Computed values

| formula | space group | system | functional | remark | result |
|---|---|---|---|---|---|
| monoclinic zirconium dioxide | P2_1/c | fluorine on the oxygen site paired with strontium on the zirconium site, charge 0, spin 1/2, on the O site with 3 Zr at a mean 2.09 Å, about C1 symmetry, nucleus: Zr with 7 O at 2.03 to 2.44 Å, 2.05 Å from the atom with the most spin | r2SCAN on HSE06 geometries | this charge is never the stable one | quadrupole interaction constant eQV_zz/h for zirconium-91 30.1 MHz; Voronoi atomic spin population ρ -0.016 electrons |
| non-crystalline In-Zn oxide of metal composition In:Zn = 1:5 | - | O atom (bonded to 2 In and 3 Zn; 2.66 Å from the defect) at an O vacancy holding two H (charge +2; as one H on metal and a hydroxyl; the missing O was bonded to 2 In and 2 Zn; nearest metals Zn at 1.8 Å, In at 2.4 Å, In at 2.4 Å, Zn at 2.8 Å and Zn at 3.6 Å) | r2SCAN | not checked against measurements; a learned potential made the glass; without the cell's charged background, about 0.2 eV higher per unit of positive charge; with the core hole its sign may differ | initial-state oxygen 1s core-electron binding energy minus its mean value in the film without defects 0.48 eV; initial-state O 1s core-level shift (CLS) from the same atom's binding energy in the pristine structure 0.17 eV |
| splitting of surface-bound H2O2 into 2 surface-bound OH fragments on the (111) face of rhodium already carrying 3.0 CH2CHCH2 per square nanometer | - | 1.01 nm² cell | RPBE//rev-vdW-DF2 | the reactant is unbound in this method, so this means little | barrier height from the adsorbed reactant to the transition state 0.09 eV |
| beta-gallium(III) oxide | C2/m | iron on the gallium site, octahedral Ga site, charge +1, 2 unpaired electrons, no free-carrier scattering, 1e20 defects/cm³ | r2SCAN + T-matrix and Boltzmann transport | this method missed its lab check on dopants that give free carriers; the defect's scattering is probably a little low; leaves out scattering by the defect's spin or reorientation; the change in the bonds probably reaches beyond the atoms calculated | average inverse relaxation time for phonon-defect scattering at 1.5 THz 0.45 ns⁻¹; average inverse relaxation time for phonon-defect scattering at 2 THz 2.0 ns⁻¹; average inverse relaxation time for phonon-defect scattering at 3 THz 7.3 ns⁻¹; average inverse relaxation time for phonon-defect scattering at 4 THz 30 ns⁻¹; average inverse relaxation time for phonon-defect scattering at 6 THz 43 ns⁻¹ |
| cubic molybdenum | Im-3m | palladium replacing molybdenum at the 71-degree mixed (1/2)⟨111⟩ dislocation, Burgers vector 1/2⟨111⟩, line along ⟨111⟩, glide plane (110), one defect per 8.1 Å of line | r2SCAN on PBEsol geometries | this method missed its lab check in other metals | binding energy to the dislocation (positive = attractive) 0.88 eV |
| product complex of the gas-phase silylation Ni(CH2CHCH2)Cp + SiHCl3 → Ni(SiCl3)Cp + CH3CHCH2 | - | singlet | PBE0-D3(BJ)//ωB97X-D3(BJ) | not checked against measurements | relative enthalpy at 298 K (vs. separated reactants) -105.9 kJ mol⁻¹ |
| baddeleyite-type hafnia | - | rhodium on the hafnium site, charge +2, spin 3/2, about C1 symmetry, nucleus: O with 3 Hf at 2.16 to 2.21 Å, 2.85 Å from the atom with the most spin | DD-PBE0 on HSE06 geometries | a lower, rearranged state exists | ¹⁷O isotropic hyperfine coupling constant -15.3 MHz; anisotropic part b of the ¹⁷O hyperfine interaction (A∥ = a_iso + 2b) -39.3 MHz; C_Q(¹⁷O) -12.5 MHz; Voronoi atomic spin population ρ 0.760 electrons |
| clean alpha-Al2O3 (0001) | - | band of the antisymmetric Al-O stretch of O bonded to three Al and Hf (mixed with the Al-O stretch of O bonded to three Al and Hf; Hf-O stretch of O bonded to three Al and Hf; the lower in wavenumber of 2 such; one mode per cell) at the reacting site before the step HfCl3* → HfCl2* + Cl* (earlier: HfCl4 dissociates at its bond to Cl), 1.4 nm² cell | PBEsol | not checked against measurements; other bonds also changed, which the equation doesn't show; rough, from few k-points | IR intensity per cell summed over both in-plane directions 220 km/mol |
| Pca2₁ ZrO2 with 12.5% Y on cation sites, compensated by vacancies on 3.12% of O sites | - | (001) film at -2% biaxial strain, one quasi-random Zr28Y4O62 cell, single domain, axis 1 the long one and 3 along the polarization as counted from fluorite | r2SCAN+rVV10 | not checked against measurements; a more distorted form of the stress-free polar phase is lower; linear only in small strains; functionals disagree widely | stress-form piezoelectric constant (e33) 0.73 C m⁻² |
| wurtzite AlN | P63mc | Y on Al's site next to a vacancy of N, charge +2, spin 1/2, about Cs symmetry, nucleus: Y with 4 N at 2.14 to 2.83 Å, part of the defect, 3.16 Å from the atom with the most spin | PBEsol on HSE06 geometries | - | Voronoi atomic spin population ρ 0.198 electrons |
| cubic Y2O3 | Ia-3 | Ca on Y's site next to F on O's site, charge -1, spin 1/2, on the Y site with 6 O at a mean 2.28 Å, about C1 symmetry, nucleus: Y with 6 O at 2.24 to 2.38 Å, 3.82 Å from the atom with the most spin | HSE06 | hardly checked against measurements for such a metal; the orbital term is left out, and may be large; the isotropic part lacks core polarization | ⁸⁹Y Fermi contact coupling a_iso -24.0 MHz; Y-89 axial HFCC b (A∥ = a_iso + 2b) -2.76 MHz |
| hydroxylated α-cristobalite SiO2(101) (single silanols, 4.9 OH/nm²) | - | band of the Si-O stretch of OH bonded to Ru and Si (one mode per cell) at the reacting site after the step O-H* + Ru(EtCp)(dmpd) → O-Ru(EtCp)* + Hdmpd (dmpd = 2,4-dimethylpentadienyl), 1.6 nm² cell | PBEsol | the product may have lower forms | mean internuclear distance r of the bonds taking part in the stretch 1.668 Å |
| amorphous indium gallium zinc oxide with an atomic ratio of In:Ga:Zn = 4:1:1 | - | O atom (bonded to 3 In and 1 Ga; 2.61 Å from the defect) at interstitial H (charge +1; as a hydroxyl; nearest metals Zn at 2.4 Å, Zn at 2.5 Å, In at 2.6 Å, Ga at 2.6 Å and Ga at 2.8 Å) | r2SCAN | not checked against measurements; a learned potential made the glass; without the cell's charged background, about 0.2 eV higher per unit of positive charge; with the core hole its sign may differ | initial-state oxygen 1s core-electron binding energy minus its mean value in the film without defects 0.58 eV; initial-state O 1s core-level shift (CLS) from the same atom's binding energy in the pristine structure 0.09 eV |
| diamond cubic silicon | Fd-3m | interstitial magnesium atom, charge +1, spin 1/2, about Td symmetry, nucleus: Si with 4 Si at 2.34 to 2.44 Å and 1 Mg at 2.50 Å, 2.5 Å from the atom with the most spin, mean of 4 alike | PBEsol on HSE06 geometries | probably depends on the cell's size; sensitive to the k-mesh | Voronoi atomic spin population ρ 0.015 electrons |
| non-crystalline Ga-Zn oxide of metal composition Ga:Zn = 2:1 | - | O atom (bonded to 2 Ga and 1 Zn; 2.91 Å from the defect) at an O vacancy holding one H (charge -1; as H on metal; the missing O was bonded to 2 Ga and 1 Zn; nearest metals Ga at 1.8 Å, Ga at 1.9 Å, Ga at 3.1 Å, Ga at 3.1 Å and Zn at 3.3 Å) | LAK on r2SCAN geometries | such values missed their lab check; a learned potential made the glass; metals trap two of the electrons | nuclear quadrupole coupling constant C_Q of ¹⁷O 2.70 MHz |
| diamond-cubic Ge | Fd-3m | Nb on Ge's site, charge +1, Nb relaxed off the site, like an interstitial beside a vacancy, no free-carrier scattering, 1e20 defects/cm³ | HSE06 (partly with r2SCAN force constants) + T-matrix and Boltzmann transport | the same calculation in r2SCAN missed its lab check on dopants that give free carriers; rough, as its electronic state depends on the k-points; the force constants are rough | phonon thermal conductivity at 300 K with the defect's mass mismatch but unchanged force constants 64.5 W/mK; LTC at 300 K with the defect modelled solely by changes in interatomic force constants 32.9 W/mK |